DFT results

the reaction Ru(C2H5)Cp(CO)2* → Ru(C2H5)(CO)2* + (Cp)* on Ru(0001) precovered with 1.9 (Cp) per nm², 1.59 nm² cell | RPBE//rev-vdW-DF2 (remark: DFT didn't follow the whole path; the clean surface's value is doubtful; it binds differently on the clean surface) | difference in gas-referenced transition-state energy between the covered and clean surfaces (covered − clean): 1.10 eV
surface reaction Si2H6* + I* ⟶ SiH3SiH2* + HI* over Si-terminated NbSi2(10-12) with 5.2 nm⁻² of preadsorbed I, periodic surface cell of 1.53 square nanometres | RPBE//rev-vdW-DF2 (remark: the barrier may be too high, as the path starts above the reactants' lowest state; the layer rearranges into a higher form than its reference, and a lower one may exist; it binds differently on the clean surface; the clean surface's value is doubtful) | difference in gas-referenced transition-state energy between the covered and clean surfaces (covered − clean): 3.15 eV
reaction Ir(C2H4)2(Cp)* → Ir(C2H4)(Cp)* + C2H4* on Ir(211) precovered with 5.5 H per nm², periodic surface cell of 1.82 square nanometres | rev-vdW-DF2 (remark: this method missed its lab check on clean surfaces' barriers; the clean surface was searched harder than the layer; the clean surface's value is doubtful) | difference in gas-referenced transition-state energy between the covered and clean surfaces (covered − clean): 1.90 eV
reaction H2O* → OH* + H* on Si-terminated IrSi(011) (axes b < a < c) precovered with 5.1 OH per nm², periodic surface cell of 1.57 square nanometres | optB88-vdW//rev-vdW-DF2 (remark: the same calculation in rev-vdW-DF2 missed its lab check on clean surfaces' barriers; it binds differently on the clean surface) | difference in gas-referenced transition-state energy between the covered and clean surfaces (covered − clean): 0.76 eV
RhH(CO)4* dissociation into RhH(CO)3* and CO* on H-precovered Rh(111) (9.9 H/nm²), periodic surface cell of 1.01 square nanometres | r2SCAN+rVV10//rev-vdW-DF2 (remark: the same calculation in rev-vdW-DF2 missed its lab check on clean surfaces' barriers; the clean surface was searched harder than the layer; the slab's lower magnetic state isn't used) | difference in gas-referenced transition-state energy between the covered and clean surfaces (covered − clean): 0.16 eV
the reaction MoO2F2* + Si* → MoO2F* + SiF* on Mo(110) precovered with 10.7 Si per nm², 1.12 nm² cell | optB88-vdW//rev-vdW-DF2 (remark: the same calculation in rev-vdW-DF2 missed its lab check on clean surfaces' barriers; the surface itself rearranges) | difference in gas-referenced transition-state energy between the covered and clean surfaces (covered − clean): 2.37 eV
reaction TiCpCl3* + Si* → TiCpCl2* + SiCl* on Si-terminated C54-TiSi2(111) precovered with 8.8 Si per nm², periodic surface cell of 1.82 square nanometres | r2SCAN+rVV10//rev-vdW-DF2 (remark: the same calculation in rev-vdW-DF2 missed its lab check on clean surfaces' barriers; the saddle has no imaginary mode on a rigid slab; the surface itself rearranges; the search may have missed a lower arrangement of the layer; the clean surface's cell may differ in width; the clean surface's value is doubtful) | difference in gas-referenced transition-state energy between the covered and clean surfaces (covered − clean): 0.55 eV
the reaction SiH4* + Cl* → SiH3* + HCl* on Si-terminated PtSi(011) (axes b < a < c) precovered with 6.3 Cl per nm², 1.58 nm² cell | rev-vdW-DF2 (remark: this method missed its lab check on clean surfaces' barriers; only an estimate, as no saddle converged) | difference in gas-referenced transition-state energy between the covered and clean surfaces (covered − clean): 0.72 eV
reaction Mo((CH3)3CN)2(N(CH3)2)2* → Mo((CH3)3CN)(N(CH3)2)2* + (CH3)3CN* on Si-terminated tetragonal MoSi2(112) precovered with 4.8 H per nm², periodic surface cell of 1.65 square nanometres | rev-vdW-DF2 (remark: this method missed its lab check on clean surfaces' barriers; the clean surface was searched harder than the layer; the clean surface's value is doubtful) | difference in gas-referenced transition-state energy between the covered and clean surfaces (covered − clean): 0.13 eV
TaCl5* ⟶ TaCl4* + Cl* on a 7.2 nm⁻² Cl-precovered, Al-terminated Al3Ta(110) surface, periodic surface cell of 1.4 square nanometres | rev-vdW-DF2 (remark: this method missed its lab check on clean surfaces' barriers; the barrier may be far too high, as the path may not begin at the reactant's lowest pose; the surface itself rearranges; counts from the reactant's rearranged layer; may include a further rebuilding of the surface; DFT didn't follow the whole path; it binds differently on the clean surface) | difference in gas-referenced transition-state energy between the covered and clean surfaces (covered − clean): 2.56 eV
adsorbed Si2Cl6 → adsorbed SiCl2SiCl3 + adsorbed Cl on Ni/Si-terminated NiSi(111) bearing 1.9 acac ligands per nm², 1.54 nm² cell, acac: acetylacetonate | r2SCAN+rVV10//rev-vdW-DF2 (remark: the same calculation in rev-vdW-DF2 missed its lab check on clean surfaces' barriers; the clean surface's cell may differ in width) | difference in gas-referenced transition-state energy between the covered and clean surfaces (covered − clean): 0.28 eV